Relaxed structures from a DFT study of a neutral In atom on Si's site in clean Si(001)-2×1, strained by +1.5% in its plane

They can include metastable forms and reference structures, such as a clean host or a free molecule. Learned potentials proposed many of the starting structures, and made any amorphous part.

A slab (H32InSi223, net moment 1 μB), relaxed in r2SCAN+rVV10 with the first 64 atoms held:
256
Lattice="15.6054 0 0 0 15.6054 0 0 0 32.5" pbc="T T F"
H 1.144 1.951 6
H 2.758 1.951 6
H 5.045 1.951 6
H 6.659 1.951 6
H 8.946 1.951 6
H 10.56 1.951 6
H 12.848 1.951 6
H 14.462 1.951 6
H 1.144 5.852 6
H 2.758 5.852 6
H 5.045 5.852 6
H 6.659 5.852 6
H 8.946 5.852 6
H 10.56 5.852 6
H 12.848 5.852 6
H 14.462 5.852 6
H 1.144 9.753 6
H 2.758 9.753 6
H 5.045 9.753 6
H 6.659 9.753 6
H 8.946 9.753 6
H 10.56 9.753 6
H 12.848 9.753 6
H 14.462 9.753 6
H 1.144 13.655 6
H 2.758 13.655 6
H 5.045 13.655 6
H 6.659 13.655 6
H 8.946 13.655 6
H 10.56 13.655 6
H 12.848 13.655 6
H 14.462 13.655 6
Si 0 1.951 6.955
Si 3.901 1.951 6.955
Si 7.803 1.951 6.955
Si 11.704 1.951 6.955
Si 0 5.852 6.955
Si 3.901 5.852 6.955
Si 7.803 5.852 6.955
Si 11.704 5.852 6.955
Si 0 9.753 6.955
Si 3.901 9.753 6.955
Si 7.803 9.753 6.955
Si 11.704 9.753 6.955
Si 0 13.655 6.955
Si 3.901 13.655 6.955
Si 7.803 13.655 6.955
Si 11.704 13.655 6.955
Si 0 0 8.3
Si 3.901 0 8.3
Si 7.803 0 8.3
Si 11.704 0 8.3
Si 0 3.901 8.3
Si 3.901 3.901 8.3
Si 7.803 3.901 8.3
Si 11.704 3.901 8.3
Si 0 7.803 8.3
Si 3.901 7.803 8.3
Si 7.803 7.803 8.3
Si 11.704 7.803 8.3
Si 0 11.704 8.3
Si 3.901 11.704 8.3
Si 7.803 11.704 8.3
Si 11.704 11.704 8.3
Si 1.951 0 9.639
Si 5.852 0 9.646
Si 9.753 0 9.639
Si 13.654 0 9.639
Si 1.951 3.901 9.64
Si 5.852 3.901 9.647
Si 9.754 3.901 9.64
Si 13.655 3.901 9.646
Si 1.95 7.803 9.64
Si 5.852 7.803 9.647
Si 9.753 7.803 9.64
Si 13.655 7.803 9.645
Si 1.951 11.704 9.639
Si 5.852 11.704 9.647
Si 9.754 11.704 9.64
Si 13.655 11.704 9.646
Si 1.952 1.95 10.98
Si 5.851 1.95 10.992
Si 9.752 1.949 10.981
Si 13.655 1.945 10.986
Si 1.951 5.852 10.98
Si 5.852 5.852 10.994
Si 9.753 5.852 10.981
Si 13.655 5.852 10.991
Si 1.951 9.754 10.98
Si 5.852 9.753 10.994
Si 9.753 9.754 10.981
Si 13.655 9.753 10.992
Si 1.952 13.656 10.98
Si 5.852 13.656 10.992
Si 9.753 13.656 10.981
Si 13.655 13.66 10.986
Si 0.005 1.945 12.323
Si 7.808 1.95 12.331
Si 11.7 1.945 12.325
Si 3.894 1.95 12.331
Si 0.007 5.851 12.329
Si 3.893 5.853 12.332
Si 7.81 5.852 12.332
Si 11.698 5.852 12.329
Si 0.008 9.754 12.329
Si 3.893 9.753 12.332
Si 7.81 9.753 12.332
Si 11.698 9.754 12.329
Si 0.005 13.66 12.323
Si 3.894 13.656 12.331
Si 7.808 13.655 12.331
Si 11.701 13.661 12.325
Si 0.018 -0.001 13.675
Si 3.894 0 13.678
Si 7.814 0 13.678
Si 11.697 0 13.678
Si 0.002 3.893 13.664
Si 3.887 3.901 13.674
Si 7.809 3.9 13.675
Si 11.695 3.895 13.664
Si 0.017 7.802 13.673
Si 3.894 7.803 13.678
Si 7.817 7.802 13.676
Si 11.697 7.803 13.676
Si 0.002 11.712 13.664
Si 3.887 11.705 13.674
Si 7.809 11.705 13.675
Si 11.695 11.712 13.664
Si 5.854 0 15.003
Si 9.755 0 15.046
Si 13.664 0 14.996
Si 1.936 3.89 15.028
Si 5.846 3.905 14.998
Si 9.759 3.892 15.028
Si 13.65 3.901 14.99
Si 1.954 7.803 15.045
Si 5.857 7.803 14.998
Si 9.758 7.803 15.044
Si 13.662 7.803 14.994
Si 1.936 11.715 15.028
Si 5.846 11.7 14.998
Si 9.759 11.714 15.028
Si 13.65 11.704 14.991
Si 1.957 0 15.05
Si 5.851 1.955 16.334
Si 13.657 1.953 16.327
Si 5.853 5.854 16.334
Si 13.655 5.851 16.328
Si 5.853 9.752 16.334
Si 13.655 9.754 16.328
Si 5.851 13.65 16.335
Si 13.657 13.652 16.328
Si 1.957 1.953 16.403
Si 9.749 1.951 16.398
Si 1.941 5.832 16.378
Si 9.762 5.834 16.379
Si 1.941 9.773 16.379
Si 9.762 9.771 16.379
Si 1.956 13.652 16.403
Si 9.748 13.654 16.398
Si 3.942 1.958 17.724
Si 7.762 1.956 17.716
Si 11.74 1.95 17.7
Si 15.573 1.956 17.708
Si 3.914 5.845 17.684
Si 7.788 5.847 17.689
Si 11.741 5.855 17.704
Si 15.568 5.853 17.707
Si 11.741 9.75 17.704
Si 3.914 9.76 17.685
Si 7.789 9.76 17.689
Si 15.569 9.752 17.707
Si 3.942 13.647 17.724
Si 15.573 13.65 17.709
Si 7.762 13.65 17.716
Si 11.74 13.655 17.7
Si 11.73 0 19.043
Si 15.529 0 19.042
Si 11.777 3.901 19.04
Si 3.831 7.802 18.974
Si 7.815 7.803 18.983
Si 11.777 11.704 19.04
Si 3.945 0 19.066
Si 7.721 0 19.056
Si 3.993 3.916 19.067
Si 7.769 3.908 19.061
Si 15.577 3.908 19.06
Si 11.739 7.803 19.061
Si 15.504 7.802 19.059
Si 3.993 11.689 19.068
Si 7.769 11.698 19.061
Si 15.577 11.697 19.061
Si 1.921 0 20.27
Si 9.722 0 20.275
Si 1.99 3.902 20.288
Si 9.785 3.903 20.275
Si 1.894 7.802 20.259
Si 9.737 7.803 20.276
Si 1.99 11.703 20.289
Si 9.785 11.703 20.275
Si 5.833 0 20.539
Si 13.625 0 20.49
Si 5.89 3.87 20.548
Si 13.674 3.893 20.499
Si 13.618 7.802 20.503
Si 5.89 11.736 20.549
Si 13.674 11.713 20.499
In 5.807 7.802 20.588
Si 1.951 1.948 21.596
Si 9.763 1.953 21.585
Si 9.737 5.849 21.599
Si 1.979 5.87 21.607
Si 1.978 9.735 21.608
Si 9.737 9.758 21.599
Si 1.95 13.658 21.595
Si 9.764 13.654 21.586
Si 5.87 1.933 21.925
Si 13.647 1.94 21.886
Si 13.61 5.845 21.882
Si 13.609 9.76 21.883
Si 5.87 13.672 21.925
Si 13.647 13.666 21.885
Si 5.881 5.699 22.05
Si 5.882 9.907 22.051
Si 0.097 1.822 23.109
Si 7.951 1.857 23.144
Si 3.784 2.039 23.139
Si 11.598 2.046 23.117
Si 11.568 5.736 23.133
Si 0.069 5.861 23.086
Si 0.068 9.743 23.087
Si 11.568 9.87 23.134
Si 3.784 13.568 23.138
Si 11.598 13.559 23.118
Si 7.951 13.748 23.144
Si 0.098 13.783 23.109
Si 3.808 5.68 23.188
Si 7.946 5.896 23.202
Si 7.946 9.709 23.202
Si 3.808 9.924 23.188
Si 2.875 0.001 23.852
Si 10.72 0 23.855
Si 0.967 3.843 23.877
Si 8.877 3.877 23.926
Si 3.092 7.802 23.876
Si 10.718 7.803 23.87
Si 8.878 11.728 23.927
Si 0.966 11.761 23.876
Si 0.799 7.802 24.181
Si 8.5 0 24.544
Si 8.5 7.802 24.541
Si 0.645 0 24.554
Si 3.174 3.856 24.575
Si 11.113 3.875 24.568
Si 3.173 11.749 24.571
Si 11.114 11.73 24.57

A slab (H32InSi223, net moment 1 μB), relaxed in r2SCAN+rVV10 with the first 64 atoms held:
256
Lattice="15.6054 0 0 0 15.6054 0 0 0 32.5" pbc="T T F"
H 1.144 1.951 6
H 2.758 1.951 6
H 5.045 1.951 6
H 6.659 1.951 6
H 8.946 1.951 6
H 10.56 1.951 6
H 12.848 1.951 6
H 14.462 1.951 6
H 1.144 5.852 6
H 2.758 5.852 6
H 5.045 5.852 6
H 6.659 5.852 6
H 8.946 5.852 6
H 10.56 5.852 6
H 12.848 5.852 6
H 14.462 5.852 6
H 1.144 9.753 6
H 2.758 9.753 6
H 5.045 9.753 6
H 6.659 9.753 6
H 8.946 9.753 6
H 10.56 9.753 6
H 12.848 9.753 6
H 14.462 9.753 6
H 1.144 13.655 6
H 2.758 13.655 6
H 5.045 13.655 6
H 6.659 13.655 6
H 8.946 13.655 6
H 10.56 13.655 6
H 12.848 13.655 6
H 14.462 13.655 6
Si 0 1.951 6.955
Si 3.901 1.951 6.955
Si 7.803 1.951 6.955
Si 11.704 1.951 6.955
Si 0 5.852 6.955
Si 3.901 5.852 6.955
Si 7.803 5.852 6.955
Si 11.704 5.852 6.955
Si 0 9.753 6.955
Si 3.901 9.753 6.955
Si 7.803 9.753 6.955
Si 11.704 9.753 6.955
Si 0 13.655 6.955
Si 3.901 13.655 6.955
Si 7.803 13.655 6.955
Si 11.704 13.655 6.955
Si 0 0 8.3
Si 3.901 0 8.3
Si 7.803 0 8.3
Si 11.704 0 8.3
Si 0 3.901 8.3
Si 3.901 3.901 8.3
Si 7.803 3.901 8.3
Si 11.704 3.901 8.3
Si 0 7.803 8.3
Si 3.901 7.803 8.3
Si 7.803 7.803 8.3
Si 11.704 7.803 8.3
Si 0 11.704 8.3
Si 3.901 11.704 8.3
Si 7.803 11.704 8.3
Si 11.704 11.704 8.3
Si 1.951 0 9.64
Si 5.854 0 9.648
Si 9.754 0 9.64
Si 13.653 0 9.648
Si 1.951 3.902 9.638
Si 5.853 3.902 9.646
Si 9.753 3.902 9.639
Si 13.654 3.901 9.646
Si 1.951 7.803 9.636
Si 5.853 7.803 9.645
Si 9.754 7.803 9.638
Si 13.654 7.803 9.645
Si 1.951 11.704 9.638
Si 5.853 11.704 9.646
Si 9.753 11.704 9.639
Si 13.654 11.704 9.646
Si 1.951 1.952 10.979
Si 5.855 1.952 10.994
Si 9.754 1.952 10.981
Si 13.652 1.952 10.994
Si 1.95 5.854 10.976
Si 5.854 5.853 10.991
Si 9.753 5.853 10.978
Si 13.653 5.853 10.991
Si 1.951 9.752 10.976
Si 5.854 9.752 10.991
Si 9.753 9.752 10.978
Si 13.653 9.752 10.991
Si 1.951 13.653 10.979
Si 5.855 13.654 10.994
Si 9.754 13.654 10.981
Si 13.652 13.654 10.994
Si 0.007 1.952 12.328
Si 3.895 1.952 12.328
Si 7.814 1.954 12.334
Si 11.694 1.955 12.335
Si 0.007 5.855 12.324
Si 3.894 5.855 12.324
Si 7.812 5.855 12.329
Si 11.695 5.855 12.33
Si 0.007 9.75 12.324
Si 3.894 9.751 12.324
Si 7.812 9.75 12.329
Si 11.695 9.751 12.33
Si 0.007 13.653 12.328
Si 3.895 13.654 12.328
Si 7.814 13.651 12.334
Si 11.693 13.651 12.335
Si 0.013 0 13.67
Si 3.887 0.001 13.671
Si 7.813 0 13.675
Si 11.691 0.001 13.674
Si 0.012 3.907 13.667
Si 3.892 3.907 13.667
Si 7.82 3.909 13.678
Si 11.692 3.909 13.679
Si 0.008 7.802 13.67
Si 3.888 7.803 13.67
Si 7.813 7.803 13.678
Si 11.689 7.803 13.677
Si 0.012 11.698 13.666
Si 3.892 11.7 13.667
Si 7.82 11.696 13.677
Si 11.692 11.697 13.679
Si 1.95 0 15.043
Si 5.848 0 14.989
Si 9.752 0 15.045
Si 13.656 0 14.985
Si 1.952 3.904 15.03
Si 5.854 3.912 14.986
Si 13.659 3.913 14.99
Si 1.948 7.803 15.036
Si 5.848 7.803 14.992
Si 13.652 7.803 14.992
Si 1.952 11.702 15.03
Si 5.854 11.694 14.986
Si 13.658 11.693 14.99
Si 9.756 3.919 15.057
Si 9.751 7.803 15.051
Si 9.756 11.687 15.057
Si 5.842 1.961 16.311
Si 13.669 1.957 16.309
Si 5.85 5.858 16.33
Si 13.655 5.861 16.333
Si 5.849 9.748 16.33
Si 13.655 9.745 16.334
Si 5.842 13.645 16.31
Si 13.668 13.649 16.309
Si 1.95 1.959 16.389
Si 9.755 1.959 16.394
Si 1.948 5.85 16.385
Si 9.753 5.872 16.429
Si 9.753 9.734 16.429
Si 1.948 9.756 16.385
Si 1.95 13.647 16.389
Si 9.755 13.647 16.394
Si 3.936 1.963 17.697
Si 7.754 1.968 17.684
Si 11.758 1.962 17.682
Si 15.572 1.959 17.7
Si 3.93 5.851 17.698
Si 7.755 5.876 17.731
Si 11.75 5.877 17.735
Si 15.575 5.854 17.703
Si 7.755 9.731 17.731
Si 11.749 9.729 17.735
Si 3.929 9.755 17.698
Si 15.575 9.752 17.703
Si 3.936 13.643 17.698
Si 7.754 13.64 17.683
Si 11.758 13.643 17.682
Si 15.571 13.648 17.7
Si 3.944 0 19.017
Si 7.729 0.001 18.995
Si 11.806 0 18.999
Si 15.583 0 19.028
Si 7.71 3.915 19.045
Si 11.774 3.909 19.04
Si 15.548 3.909 19.048
Si 0.013 7.803 19.042
Si 3.912 7.803 19.03
Si 7.709 11.692 19.045
Si 11.773 11.697 19.04
Si 15.548 11.697 19.048
Si 3.928 3.911 19.051
Si 7.63 7.804 19.116
Si 11.901 7.802 19.125
Si 3.928 11.695 19.051
Si 9.768 0.001 20.146
Si 9.74 3.822 20.207
Si 9.739 11.786 20.207
Si 1.968 0 20.279
Si 1.931 3.905 20.295
Si 1.97 7.804 20.3
Si 1.93 11.702 20.296
Si 5.844 0.001 20.454
Si 13.695 0 20.474
Si 5.821 3.918 20.514
Si 13.651 3.911 20.513
Si 5.75 7.803 20.507
Si 13.787 7.803 20.525
Si 5.822 11.688 20.513
Si 13.65 11.695 20.513
In 9.763 7.804 20.575
Si 9.779 1.877 21.466
Si 9.778 13.731 21.466
Si 1.949 1.948 21.588
Si 1.956 5.854 21.604
Si 1.954 9.754 21.604
Si 1.947 13.659 21.589
Si 5.79 1.94 21.846
Si 5.789 13.666 21.846
Si 13.693 1.943 21.865
Si 5.789 5.871 21.91
Si 13.724 5.863 21.913
Si 5.789 9.735 21.91
Si 13.723 9.744 21.912
Si 13.692 13.663 21.866
Si 9.772 5.321 21.986
Si 9.77 10.288 21.987
Si 7.902 1.978 22.948
Si 7.902 13.628 22.948
Si 11.584 1.866 22.986
Si 11.583 13.741 22.986
Si 3.764 1.845 23.122
Si 0.129 2.042 23.118
Si 0.156 5.752 23.149
Si 0.127 13.562 23.121
Si 3.763 13.76 23.121
Si 3.754 5.955 23.154
Si 7.805 6.09 23.212
Si 11.725 6.078 23.235
Si 7.804 9.517 23.213
Si 11.724 9.529 23.234
Si 3.753 9.653 23.153
Si 0.154 9.857 23.151
Si 0.996 -0.001 23.824
Si 8.886 0 23.76
Si 2.91 3.894 23.836
Si 2.903 11.713 23.831
Si 8.626 4.028 23.894
Si 10.947 3.991 23.853
Si 1.006 7.805 23.856
Si 8.626 11.578 23.896
Si 10.947 11.616 23.854
Si 11.086 0.001 24.436
Si 3.222 0 24.546
Si 0.688 3.884 24.541
Si 0.683 11.722 24.55
Si 3.225 7.804 24.574
Si 8.552 7.803 24.612
Si 10.993 7.803 24.649

A slab (H32InSi223, net moment 3 μB), relaxed in r2SCAN+rVV10 with the first 64 atoms held:
256
Lattice="15.6054 0 0 0 15.6054 0 0 0 32.5" pbc="T T F"
H 1.144 1.951 6
H 2.758 1.951 6
H 5.045 1.951 6
H 6.659 1.951 6
H 8.946 1.951 6
H 10.56 1.951 6
H 12.848 1.951 6
H 14.462 1.951 6
H 1.144 5.852 6
H 2.758 5.852 6
H 5.045 5.852 6
H 6.659 5.852 6
H 8.946 5.852 6
H 10.56 5.852 6
H 12.848 5.852 6
H 14.462 5.852 6
H 1.144 9.753 6
H 2.758 9.753 6
H 5.045 9.753 6
H 6.659 9.753 6
H 8.946 9.753 6
H 10.56 9.753 6
H 12.848 9.753 6
H 14.462 9.753 6
H 1.144 13.655 6
H 2.758 13.655 6
H 5.045 13.655 6
H 6.659 13.655 6
H 8.946 13.655 6
H 10.56 13.655 6
H 12.848 13.655 6
H 14.462 13.655 6
Si 0 1.951 6.955
Si 3.901 1.951 6.955
Si 7.803 1.951 6.955
Si 11.704 1.951 6.955
Si 0 5.852 6.955
Si 3.901 5.852 6.955
Si 7.803 5.852 6.955
Si 11.704 5.852 6.955
Si 0 9.753 6.955
Si 3.901 9.753 6.955
Si 7.803 9.753 6.955
Si 11.704 9.753 6.955
Si 0 13.655 6.955
Si 3.901 13.655 6.955
Si 7.803 13.655 6.955
Si 11.704 13.655 6.955
Si 0 0 8.3
Si 3.901 0 8.3
Si 7.803 0 8.3
Si 11.704 0 8.3
Si 0 3.901 8.3
Si 3.901 3.901 8.3
Si 7.803 3.901 8.3
Si 11.704 3.901 8.3
Si 0 7.803 8.3
Si 3.901 7.803 8.3
Si 7.803 7.803 8.3
Si 11.704 7.803 8.3
Si 0 11.704 8.3
Si 3.901 11.704 8.3
Si 7.803 11.704 8.3
Si 11.704 11.704 8.3
Si 1.95 0 9.637
Si 5.853 0 9.647
Si 9.753 0 9.639
Si 13.653 0 9.647
Si 1.951 3.902 9.638
Si 5.853 3.902 9.647
Si 9.754 3.902 9.639
Si 13.654 3.902 9.647
Si 1.951 7.803 9.637
Si 5.853 7.803 9.646
Si 9.753 7.803 9.638
Si 13.654 7.803 9.646
Si 1.951 11.704 9.638
Si 5.853 11.704 9.647
Si 9.754 11.704 9.639
Si 13.654 11.704 9.647
Si 1.95 1.95 10.977
Si 5.855 1.951 10.994
Si 9.753 1.951 10.98
Si 13.652 1.951 10.994
Si 1.951 5.853 10.977
Si 5.854 5.853 10.992
Si 9.753 5.853 10.979
Si 13.653 5.853 10.992
Si 1.951 9.752 10.977
Si 5.854 9.753 10.992
Si 9.753 9.753 10.979
Si 13.653 9.753 10.993
Si 1.95 13.655 10.977
Si 5.855 13.654 10.994
Si 9.753 13.654 10.98
Si 13.652 13.654 10.994
Si 0.007 1.95 12.327
Si 3.894 1.95 12.326
Si 7.814 1.953 12.333
Si 11.693 1.953 12.333
Si 0.008 5.854 12.325
Si 3.894 5.854 12.326
Si 7.812 5.853 12.331
Si 11.694 5.855 12.331
Si 0.008 9.751 12.325
Si 3.894 9.752 12.326
Si 7.813 9.752 12.331
Si 11.694 9.751 12.331
Si 0.007 13.654 12.327
Si 3.894 13.656 12.325
Si 7.814 13.652 12.333
Si 11.693 13.653 12.333
Si 0.014 0 13.671
Si 3.894 0 13.67
Si 7.821 0 13.674
Si 11.693 0 13.675
Si 0.008 3.903 13.666
Si 3.887 3.902 13.665
Si 7.815 3.905 13.678
Si 11.684 3.906 13.677
Si 0.012 7.802 13.672
Si 3.895 7.803 13.672
Si 7.82 7.802 13.677
Si 11.693 7.803 13.679
Si 0.008 11.701 13.666
Si 3.887 11.704 13.665
Si 7.815 11.699 13.678
Si 11.684 11.7 13.677
Si 1.955 0 15.038
Si 5.858 0 14.988
Si 9.758 0 15.049
Si 13.658 0 14.99
Si 1.947 3.902 15.032
Si 5.846 3.903 14.986
Si 13.651 3.908 14.984
Si 1.953 7.803 15.037
Si 5.858 7.803 14.992
Si 13.658 7.803 14.995
Si 1.947 11.703 15.032
Si 5.846 11.702 14.986
Si 13.652 11.697 14.984
Si 9.749 3.915 15.059
Si 9.756 7.803 15.054
Si 9.749 11.69 15.059
Si 5.854 1.953 16.317
Si 13.658 1.959 16.312
Si 5.854 5.85 16.322
Si 13.648 5.851 16.327
Si 5.854 9.755 16.322
Si 13.648 9.754 16.327
Si 13.659 13.646 16.313
Si 5.854 13.652 16.317
Si 1.954 1.955 16.388
Si 9.755 1.956 16.401
Si 1.949 5.85 16.387
Si 9.751 5.866 16.428
Si 9.751 9.739 16.428
Si 1.949 9.756 16.387
Si 9.755 13.649 16.4
Si 1.954 13.65 16.388
Si 3.942 1.954 17.694
Si 7.761 1.957 17.703
Si 11.753 1.964 17.697
Si 15.57 1.956 17.692
Si 3.937 5.854 17.694
Si 7.75 5.869 17.726
Si 11.749 5.875 17.731
Si 15.567 5.851 17.695
Si 7.75 9.737 17.726
Si 11.749 9.73 17.73
Si 3.937 9.751 17.694
Si 15.567 9.755 17.695
Si 7.762 13.649 17.703
Si 11.753 13.641 17.697
Si 15.57 13.65 17.692
Si 3.942 13.651 17.695
Si 3.937 0 19.029
Si 7.733 0 19.037
Si 11.771 0 19.015
Si 15.54 0 19.023
Si 3.981 3.907 19.037
Si 15.576 3.903 19.042
Si 3.894 7.803 19.038
Si 15.549 7.803 19.032
Si 3.981 11.698 19.037
Si 15.576 11.703 19.042
Si 7.757 3.909 19.053
Si 11.787 3.914 19.053
Si 7.607 7.803 19.08
Si 11.809 7.803 19.105
Si 7.757 11.697 19.054
Si 11.787 11.691 19.054
Si 9.765 0 20.218
Si 1.927 0 20.253
Si 9.776 3.82 20.257
Si 1.985 3.901 20.261
Si 1.91 7.803 20.261
Si 1.985 11.704 20.262
Si 9.776 11.784 20.257
Si 5.822 -0.001 20.486
Si 13.65 0 20.482
Si 5.87 3.903 20.511
Si 13.69 3.899 20.507
Si 5.738 7.802 20.509
Si 13.693 7.802 20.501
Si 5.87 11.702 20.512
Si 13.69 11.707 20.507
In 9.682 7.803 20.575
Si 9.754 1.887 21.533
Si 9.755 13.718 21.534
Si 1.956 1.948 21.57
Si 1.947 5.852 21.573
Si 1.948 9.753 21.574
Si 1.957 13.658 21.57
Si 5.844 1.943 21.877
Si 13.68 1.94 21.879
Si 9.724 5.446 21.903
Si 5.811 5.857 21.901
Si 13.694 5.854 21.888
Si 5.811 9.748 21.902
Si 13.695 9.751 21.888
Si 9.725 10.16 21.904
Si 5.844 13.661 21.877
Si 13.681 13.665 21.879
Si 7.934 1.857 23.031
Si 7.935 13.746 23.031
Si 0.132 1.841 23.111
Si 3.784 2.05 23.108
Si 11.599 2 23.057
Si 3.758 5.746 23.124
Si 0.136 5.954 23.124
Si 0.135 9.651 23.125
Si 3.759 9.86 23.125
Si 3.785 13.557 23.109
Si 11.599 13.605 23.058
Si 0.133 13.763 23.111
Si 11.688 5.796 23.188
Si 11.689 9.808 23.189
Si 7.794 6.011 23.25
Si 7.794 9.593 23.251
Si 10.643 7.803 23.735
Si 2.904 0.001 23.839
Si 10.66 0 23.795
Si 1.005 3.895 23.844
Si 8.642 3.958 23.826
Si 8.642 11.645 23.827
Si 1.004 11.71 23.845
Si 2.89 7.804 23.855
Si 10.949 3.884 24.341
Si 10.95 11.72 24.342
Si 0.68 -0.001 24.533
Si 8.446 -0.001 24.483
Si 3.226 3.891 24.53
Si 0.668 7.802 24.544
Si 3.226 11.716 24.53
Si 8.47 7.802 24.654
